Simulation summary

bixbyite In2O3 (Ia-3), C on O's site next to Mo on In's site, charge +3, on the In site with 6 O at 2.18 Å; r²SCAN (remark: such values missed their lab check); initial-state O 1s core-level shift (CLS, binding-energy scale) from pristine bulk for one atom in the shell 3.3 Å from the defect center, higher in value of the shell's 2 site classes: 1.28 eV; initial-state O 1s core-level binding-energy shift relative to the perfect crystal (single atom 3.4 Å from the defect center, lower value of the 2 inequivalent sites at that distance): 0.89 eV; initial-state O 1s core-level shift (CLS, binding-energy scale) from pristine bulk for one atom in the shell 3.4 Å from the defect center, higher in value of the shell's 2 site classes: 1.06 eV; initial-state O 1s BE shift vs. pristine bulk (one atom, 3.5 Å from defect center): 1.43 eV; initial-state O 1s BE shift vs. pristine bulk (one atom, 4.6 Å from defect center): 1.32 eV
hexagonal La2O3 (P-3m1), Hf on La's site next to Hf on La's site, charge 0, on the O site with 4 La at 2.37 to 2.45 Å; r²SCAN (remark: such values missed their lab check); initial-state O 1s BE shift vs. pristine bulk (one atom, 4.0 Å from defect center): 0.37 eV; initial-state O 1s BE shift vs. pristine bulk (one atom, 4.3 Å from defect center): 0.37 eV
hafnium zirconate (Pc), defect pair of a tungsten dopant on a hafnium site and a gallium dopant on a hafnium site, polar orthorhombic phase, Hf and Zr in alternate (001) planes, charge +1; r²SCAN (remark: such values missed their lab check); O 1s BE(defective) − BE(pristine), initial state only, single atom, 2nd highest value of 3 kinds of site at 2.9 Å from the defect centre: 0.73 eV; initial-state O 1s BE shift vs. pristine bulk (one atom at 2.9 Å from the defect center, highest-valued of 3 distinct environments there): 0.86 eV; initial-state O 1s core-level binding-energy shift relative to the perfect crystal (single atom 3.3 Å from the defect center, lower value of the 2 inequivalent sites at that distance): 0.09 eV; initial-state O 1s core-level shift (CLS, binding-energy scale) from pristine bulk for one atom in the shell 3.3 Å from the defect center, higher in value of the shell's 2 site classes: 0.25 eV; initial-state O 1s BE shift vs. pristine bulk (one atom, 3.4 Å from defect center): 0.17 eV; initial-state O 1s BE shift vs. pristine bulk (one atom, 3.6 Å from defect center): 1.46 eV
m-zirconium(IV) oxide, defect pair of a titanium dopant on a zirconium site and a silicon dopant on a zirconium site, charge 0; r²SCAN (remark: such values missed their lab check); initial-state O 1s BE shift vs. pristine bulk (one atom, 2.8 Å from defect center): 0.47 eV; initial-state O 1s BE shift vs. pristine bulk (one atom, 2.9 Å from defect center): 0.14 eV; initial-state O 1s BE shift vs. pristine bulk (one atom, 3.2 Å from defect center): -0.40 eV; initial-state O 1s BE shift vs. pristine bulk (one atom, 3.5 Å from defect center): 0.14 eV; initial-state O 1s BE shift vs. pristine bulk (one atom, 4.0 Å from defect center): -0.62 eV; initial-state O 1s BE shift vs. pristine bulk (one atom, 4.4 Å from defect center): -0.56 eV